Calculated properties

HISS run on IrB (space group #129), (100) slab, 8.5 Å thick layer finished: calculated band gap = 0.00 eV
LDA (VWN) run on Ti₂Ge (space group #139), (001) slab, 21.4 Å thick layer finished: calculated band gap = 0.00 eV
HSE06 run on NdTlS2 (space group R-3m) finished: calculated band gap = 2.20 eV
PBEsol run on Hg₂NaRbBr₆ (space group #148), (11-20) slab, 10.7 Å thick layer finished: calculated band gap = 2.64 eV
HSE06 run on Ag₂Sc₂C (space group #166) finished: calculated band gap = 0.00 eV
HSE06 run on PbCs₂Cl₆ (space group #164) finished: calculated band gap = 2.77 eV
r²SCAN run on Ni₃CoFe (space group #160), (11-20) slab, 8.6 Å thick layer finished: calculated band gap = 0.00 eV
HSEsol run on CdSe (space group #136), (001) slab, 10.8 Å thick layer finished: calculated band gap = 2.01 eV [experiment: bulk CdSe (wurtzite, P63mc): band gap = 1.73 eV (at Γ)]